Computed values

Mo₂PtNiSi₄ (Pm, monoclinic) was studied in GGA-PBE, where its density of states within about 0.2 eV of the Fermi energy equals 0.320 states/eV per atom.
AlB₃N₂P₂ (P3m1, trigonal) (pressure: 0.5 GPa) was studied in GFN1-xTB (tight binding), where its density of states within about 0.2 eV of the Fermi energy equals 0.110 states/eV per atom.
Nb₂CO (R3̄m, rhombohedral) was studied in GGA-PBE, where its density of states within about 0.2 eV of the Fermi energy equals 0.293 states/eV per atom and its mean Fermi velocity ⟨v_F⟩ equals 7.325 10⁵ m/s.
cubic Laves phase CaPd₂ was studied in GGA-PBE, where its density of states within about 0.2 eV of the Fermi energy equals 0.573 states/eV per atom, its polycrystalline shear modulus in the Voigt-Reuss-Hill approximation equals 37.53 GPa, its Hill Young's modulus E_H equals 99.31 GPa, its elastic stiffness c11 equals 130.9 GPa, its elastic stiffness c12 equals 74.90 GPa and its elastic stiffness c44 equals 45.68 GPa.
Within rSCAN, La₂Y₂Si₃ (P6̄m2, hexagonal) (pressure: 1.5 GPa) is found to have a density of states within about 0.2 eV of the Fermi energy of 0.920 states/eV per atom.
SnZrMoSe₆ (P3m1, trigonal) was studied in rSCAN, where its density of states within about 0.2 eV of the Fermi energy equals 0.232 states/eV per atom.
TiNbSi₂ (Immm, orthorhombic) was studied in optB88-vdW, where its density of states within about 0.2 eV of the Fermi energy equals 0.480 states/eV per atom and its mean Fermi velocity ⟨v_F⟩ equals 5.279 10⁵ m/s.
Within r²SCAN, SnSi₄C₂Ge₃ (R3m, rhombohedral) is found to have a density of states within about 0.2 eV of the Fermi energy of 0.232 states/eV per atom.
InAl2Bi3 (P3m1) was studied in GGA-PBE, where its density of states within about 0.2 eV of the Fermi energy equals 0.539 states/eV per atom.
beta-NiMn was studied in GGA-PBE, where its density of states within about 0.2 eV of the Fermi energy equals 0.759 states/eV per atom, its mean Fermi velocity ⟨v_F⟩ equals 3.263 10⁵ m/s, its spin polarization P close to the Fermi level equals -63.28 %, its highest spin magnetic moment among all atomic sites equals 3.523 μB, its ħω_p (directional average) equals 5.411 eV and its directionally averaged resistivity–mean free path product equals 8.160 10⁻¹⁶ Ω m².
Within GGA-PBE, Ru₃Ni₃P₄ (Pmm2, orthorhombic) (+1.6% [001] uniaxial strain, lateral dimensions fixed) is found to have a density of states within about 0.2 eV of the Fermi energy of 0.526 states/eV per atom, a highest spin magnetic moment among all atomic sites of 0.253 μB, a strain energy of 3.050 meV/atom and a σ (uniaxial, tension positive) of 4.583 GPa.
Within WC, La₂FeAlO₆ (P4/mmm, tetragonal) is found to have a density of states within about 0.2 eV of the Fermi energy of 0.253 states/eV per atom and a spin polarization P close to the Fermi level of -56.10 %.
Within GGA-PBEsol, Pd₃Pt₃GeSi₂ (P6̄, hexagonal) is found to have a density of states within about 0.2 eV of the Fermi energy of 0.185 states/eV per atom.
Within r²SCAN, PtGe₃Se₃Te (P4/mmm, tetragonal) (remark: doubtful) is found to have a density of states within about 0.2 eV of the Fermi energy of 0.222 states/eV per atom.
Within GGA-PBEsol, L12 yttrium trialuminide (Pm3̄m, cubic) is found to have a density of states within about 0.2 eV of the Fermi energy of 0.308 states/eV per atom, a mean Fermi velocity ⟨v_F⟩ of 7.880 10⁵ m/s, a polycrystalline shear modulus in the Voigt-Reuss-Hill approximation of 65.47 GPa, a Hill Young's modulus E_H of 154.8 GPa, an elastic stiffness c11 of 164.7 GPa and an elastic stiffness c12 of 39.48 GPa.
Within GGA-PBEsol, LiAg2Al (Fm-3m) is found to have a density of states within about 0.2 eV of the Fermi energy of 0.268 states/eV per atom, a mean Fermi velocity ⟨v_F⟩ of 12.22 10⁵ m/s, a ħω_p (directional average) of 8.424 eV and a directionally averaged resistivity–mean free path product of 8.636 10⁻¹⁶ Ω m².
Within AM05, Ir₂PtNiSi₄ (Pm, monoclinic) (-3% (100) biaxial strain, out-of-plane dimension fixed) is found to have a density of states within about 0.2 eV of the Fermi energy of 0.242 states/eV per atom, a strain energy of 41.51 meV/atom and an avg. in-plane stress (+ = tension) of -17.25 GPa.
ZrSeTe (R3m, rhombohedral) was studied in PBE+D3(BJ) (remark: doubtful), where its density of states within about 0.2 eV of the Fermi energy equals 0.284 states/eV per atom.
ZnSiN2 (P-6m2) was studied in r²SCAN+D3(BJ), where its density of states within about 0.2 eV of the Fermi energy equals 0.255 states/eV per atom and its mean Fermi velocity ⟨v_F⟩ equals 5.200 10⁵ m/s.
Ru₃CoAl₆ (P3m1, trigonal) (+0.5% [11̄00] uniaxial strain) was studied in GGA-PBE, where its density of states within about 0.2 eV of the Fermi energy equals 0.509 states/eV per atom.
Ba₂ZrMoO₆ (Fm3̄m, cubic) was studied in r²SCAN, where its density of states within about 0.2 eV of the Fermi energy equals 0.315 states/eV per atom and its spin polarization P close to the Fermi level equals 99.93 %.
Within r²SCAN, Pb2HgSn2Te5 (P4mm) (+1% biaxial strain in the (001) plane) (remark: doubtful: the k-mesh, or the interpolation on it, may be too coarse) is found to have a density of states within about 0.2 eV of the Fermi energy of 0.285 states/eV per atom, a strain energy of 2.107 meV/atom and an avg. in-plane stress (+ = tension) of 1.058 GPa.
Within AM05, NbMo₃ (R3̄m, rhombohedral) is found to have a density of states within about 0.2 eV of the Fermi energy of 0.484 states/eV per atom and a mean Fermi velocity ⟨v_F⟩ of 7.486 10⁵ m/s.
Within RPBE, face-centered cubic lanthanum is found to have a density of states within about 0.2 eV of the Fermi energy of 1.622 states/eV per atom and a mean Fermi velocity ⟨v_F⟩ of 4.925 10⁵ m/s.
BaNi₂As₂ (C2/m, monoclinic) ((001) plane strained biaxially by -1.2%) was studied in GGA-PBEsol, where its density of states within about 0.2 eV of the Fermi energy equals 0.689 states/eV per atom, its strain energy equals 2.542 meV/atom and its avg. in-plane stress (+ = tension) equals -1.666 GPa.
Within GGA-PBEsol, GeSiC₂ (Pmm2, orthorhombic) is found to have a density of states within about 0.2 eV of the Fermi energy of 0.261 states/eV per atom and a mean Fermi velocity ⟨v_F⟩ of 7.632 10⁵ m/s.
AuGaTe₂ (P3̄m1, trigonal) (lattice parameters set to AuAlTe₂ values) was studied in DFT-LDA, where its density of states within about 0.2 eV of the Fermi energy equals 0.410 states/eV per atom and its mean Fermi velocity ⟨v_F⟩ equals 7.827 10⁵ m/s.
Within r²SCAN, TiSi (Cmmm) is found to have a density of states within about 0.2 eV of the Fermi energy of 0.538 states/eV per atom and a mean Fermi velocity ⟨v_F⟩ of 4.815 10⁵ m/s.
Within GGA-PBE, MgZr₂TiBi₂ (Immm, orthorhombic) ((001) plane strained biaxially by +1%) is found to have a density of states within about 0.2 eV of the Fermi energy of 0.672 states/eV per atom, a strain energy of 1.838 meV/atom and an avg. in-plane stress (+ = tension) of 1.312 GPa.
CoNiSi4 (R-3m) (-1.5% uniaxial strain along [0001]) was studied in r²SCAN, where its density of states within about 0.2 eV of the Fermi energy equals 0.166 states/eV per atom.
Within rev-vdW-DF2, VSnSe₄ (P3̄m1, trigonal) is found to have a density of states within about 0.2 eV of the Fermi energy of 0.445 states/eV per atom, a spin polarization P close to the Fermi level of 68.29 % and a highest spin magnetic moment among all atomic sites of 1.288 μB.
A 2D sheet of Lu₂CNIBr was studied in GGA-PBEsol, where its density of states within about 0.2 eV of the Fermi energy equals 0.161 states/eV per atom.